| formula | symmetry | method | R at λ = 450 nm [%] | R at λ = 550 nm [%] | R at λ = 633 nm [%] | R at λ = 650 nm [%] |
|---|---|---|---|---|---|---|
| Sc2ZrNi4Si4 | No. 71 | DFT-r2SCAN | 44 | 50 | 50 | 50 |
| Ti3NbGa2C2 | P3m1 | DFT-r2SCAN | 50 | 48 | 49 | 49 |
| Pd2CuAg6 | No. 12 | DFT-r2SCAN | 56 | 62 | 67 | 68 |
| Hf2Pt3Au | No. 99 | DFT-r2SCAN | 44 | 37 | 33 | 33 |
| CaAgIn3 | No. 11 | DFT-r2SCAN | 68 | 69 | 68 | 68 |
| Ta6Ru5Rh | No. 12 | DFT-r2SCAN | 58 | 56 | 56 | 56 |
| CaSn2Sb2 | No. 63 | r2SCAN+rVV10 | 66 | 71 | 73 | 72 |
| VMn4Ga3 | No. 123 | DFT-r2SCAN | 49 | 50 | 55 | 56 |